DFT results

When Cd3 Se2 Te1 (P3m1) (+3% biaxial strain in the (0001) plane) is calculated with PBEsol, the min. optical phonon freq. at Γ (imag. as negative) is 19.87 cm^-1. We ran GFN1-xTB (tight binding) on Ga4P2AsSb (P-42m) and found that its min. optical phonon freq. at Γ (imag. as negative) is 59.04 cm^-1. We ran r²SCAN+D3(BJ) on Hf1 Pb1 Se3 Te1 (P3m1) (+0.8% biaxial strain in the (0001) plane) and found that its min. optical phonon freq. at Γ (imag. as negative) is 17.54 cm^-1. When MoPt2-type WPt2 (at 8 GPa) is calculated with HSE06, the min. optical phonon freq. at Γ (imag. as negative) is 119.9 cm^-1.